Calculated properties

## Ni$_2$AuIn$_2$ [P3m1]
LDA results
formation enthalpy: -0.12 eV/atom